Q: What does r2SCAN give for a neutral P-on-Te antisite (site 2 of 2) in La8P3NTe4 [R-3m] (32-atom cell, from the pure elements)?
A: The formation enthalpy is 0.39 eV.

Q: What does PBEsol give for the (001) monoclinic FrGaS2 surface [C2/c] (d_slab = 10.9 Å)?
A: The EA is 2.72 eV.

Q: What does HSE12s give for a (11-20) film of Pd2AsTe (about 8 Å thick)?
A: The WF is 4.99 eV.

Task: estimate the r2SCAN result for tetragonal Ti8MoRh23 [P4/mmm].
Answer: density of electronic states g(E) within roughly 0.4 eV on either side of the Fermi level 0.782 states/eV per atom

Task: estimate the r2SCAN result for the (100) tetragonal NbSn2 surface [I4/mmm] (d_slab = 7.3 Å).
Answer: WF 4.30 eV

Q: What does LDA give for the (11-20) hexagonal SrPtSb surface [P-6m2] (d_slab = 4.5 Å) (remark: doubtful: it includes the strain energy of another functional's geometry)?
A: The surface energy per unit area is 0.86 J/m^2.

Q: What does r2SCAN give for a neutral hydrogen interstitial in hexagonal FeNi2 [P-62m] (27-atom simulation cell, Fe-rich chemical potentials)?
A: The formation enthalpy is 0.17 eV.

Task: estimate the PBEsol result for rubidium replacing cesium (3-fold site) in triclinic Cs4In2S5 [P-1] (on 1 of 16 sublattice sites).
Answer: substitutional energy 0.13 eV

Q: What does r2SCAN+D3(BJ) give for a sheet of ScSeCl [Pmmn] (3 layers)?
A: The calculated bandgap energy is 1.71 eV.

Task: estimate the PBEsol result for monoclinic Hf2MoO6 [C2/m].
Answer: power reflection coefficient at 589 nm 20.87 %, refractive index n (λ = 589 nm) 2.660, extinction coefficient k at 589 nm 0.223, refractive index n (λ = 193 nm) 2.463 and extinction coefficient k at 193 nm 1.005

Q: What does HSE06 give for the (001) tetragonal SrSeO4 surface [I41/a] (d_slab = 12.1 Å)?
A: The surface energy per unit area is 0.38 J/m^2.

Task: estimate the r2SCAN result for the (110) CsCl-type CaHg surface (d_slab = 13.1 Å).
Answer: WF 3.20 eV

Q: What does r2SCAN give for rhombohedral CuGaSi2O6 [R3] (remark: doubtful)?
A: The directionally averaged hole effective mass (harmonic mean) is 4.590 m₀.

Q: What does r2SCAN+SOC give for tetragonal CaAuCuGe2 [I-4m2]?
A: The density of electronic states g(E) within roughly 0.4 eV on either side of the Fermi level is 0.302 states/eV per atom.

Q: What does LDA give for tellurium replacing calcium in fluorite CaF2 (on 1 of 8 sublattice sites) (remark: doubtful: it includes the strain energy of another functional's geometry)?
A: The substitutional energy is 10.44 eV.

Task: estimate the SOGGA result for the (10-10) surface of Y3PdAl5 [P-62m] (18.1 Å film).
Answer: WF 3.35 eV

Task: estimate the PET-MAD-S 1.6 (machine-learned potential) result for a neutral Se vacancy (site 1 of 9) in Pt5SSe9 [P3m1] (45-atom cell, from the pure elements) (remark: doubtful: it includes the strain energy of another functional's geometry).
Answer: formation enthalpy 1.91 eV

Task: estimate the TM result for TiNb2Mo3 [Amm2].
Answer: density of electronic states g(E) within roughly 0.2 eV on either side of the Fermi level 0.999 states/eV per atom

Q: What does PET-OMat-S (machine-learned potential) give for the (11-20) trigonal TaSi2C3 surface [P3m1] (d_slab = 8.5 Å)?
A: The surface energy per unit area is 1.17 J/m^2.

Task: estimate the vdW-DF2 result for the (110) surface of Ti3GeC [Cmcm] (9.1 Å film) (remark: doubtful: it includes the strain energy of another functional's geometry).
Answer: surface energy per unit area 2.01 J/m^2

Task: estimate the N12 result for a neutral Al-on-La antisite in LaAl3Ge2 [P63/mmc] (48-atom cell).
Answer: density of electronic states g(E) within roughly 0.4 eV on either side of the Fermi level 0.467 states/eV per atom

Q: What does MS1 give for the (110) cubic MgYAuAg surface [F-43m] (d_slab = 9.7 Å) (remark: doubtful: it includes the strain energy of another functional's geometry)?
A: The surface energy per unit area is 1.03 J/m^2.

Q: What does r2SCAN give for sulfur replacing carbon in Hf2TlC MAX phase (doped with 12.5% sulfur)?
A: The lattice parameter a is 3.364 Å, the unit-cell parameter c is 14.68 Å, the mean dopant–neighbour distance over the 6 closest atoms is 2.427 Å and the volumetric strain based on volume per atom is 1.739 %.

Task: estimate the PBEsol result for the (101) surface of SrMnSb2 [P4/nmm] (8.1 Å film) (remark: not the ground state).
Answer: mean distance to the closest neighbouring atom 2.790 Å, geometric slab thickness excluding atomic radii 6.340 Å and shortest interatomic contact 2.418 Å